First-principles data

Calculations on a Lu–C defect pair (Lu_Hf–C_O) in m-hafnia (charge 0, spin 1/2, on the O site with 3 Hf at a mean 2.08 Å, about C1 symmetry, nucleus: Hf with 6 O at 2.07 to 2.27 Å and 1 C at 2.22 Å, 2.22 Å from the atom with the most spin) with r²SCAN on HSE06 geometries yield a net spin on the atom (in its Voronoi cell) of 0.012 electrons. Calculations on W in an interstitial position (Wᵢ) in GaN (gallium(III) nitride) (charge +1, spin 1/2, about Cs symmetry, nucleus: W with 3 N at 1.81 to 2.16 Å and 4 Ga at 2.34 to 2.71 Å, part of the defect and with the most spin) with r²SCAN on HSE06 geometries yield a net spin on the atom (in its Voronoi cell) of 0.591 electrons. With DD-PBE0 on HSE06 geometries, we obtain for a Sc–O defect pair (Sc_Si–O_C) in 4H-silicon carbide (4H polytype, charge 0, spin 1/2, on the hexagonal site of C and the quasi-cubic site of Si, about C1 symmetry, nucleus: Si with 4 C at 1.83 to 1.90 Å, 3.06 Å from the atom with the most spin) a net spin on the atom (in its Voronoi cell) of 0.011 electrons. Calculations on Cl on O's site next to Nb on Zr's site in monoclinic ZrO2 (P21/c) (charge -1, spin 1/2, on the O site with 3 Zr at a mean 2.09 Å, about C1 symmetry, nucleus: Zr with 7 O at 2.11 to 2.31 Å, 3.02 Å from the atom with the most spin) with r²SCAN on HSE06 geometries yield a net spin on the atom (in its Voronoi cell) of -0.038 electrons. Calculations on a Sc dopant on a Sn site (Sc_Sn) in rutile stannic oxide (No. 136) (charge 0, spin 1/2, about Cs symmetry, nucleus: Sn with 6 O at 2.00 to 2.16 Å, 2.16 Å from the atom with the most spin) with r²SCAN on HSE06 geometries yield a net spin on the atom (in its Voronoi cell) of -0.007 electrons. With r²SCAN on HSE06 geometries, we obtain for Ni on La's site in hexagonal La2O3 (P-3m1) (charge 0, spin 3/2, about C3v symmetry, nucleus: La with 7 O at 2.34 to 2.74 Å, 3.34 Å from the atom with the most spin, mean of 3 alike) a net spin on the atom (in its Voronoi cell) of -0.002 electrons. With PBEsol on HSE06 geometries, we obtain for a Cr dopant on a Ga site (Cr_Ga) in GaP (gallium(III) phosphide) (charge -2, spin 5/2, about Td symmetry, nucleus: P with 4 Ga at 2.35 to 2.37 Å, 5.97 Å from the atom with the most spin, mean of 12 alike) a net spin on the atom (in its Voronoi cell) of 0.015 electrons. Calculations on a vacancy–N defect pair (V_Y–N_O) in C-type yttria (charge +1, spin 1/2, on the Y site with 6 O at a mean 2.28 Å, about C1 symmetry, nucleus: Y with 6 O at 2.22 to 2.43 Å, 3.62 Å from the atom with the most spin) with DD-PBE0 on HSE06 geometries yield a net spin on the atom (in its Voronoi cell) of 0.002 electrons.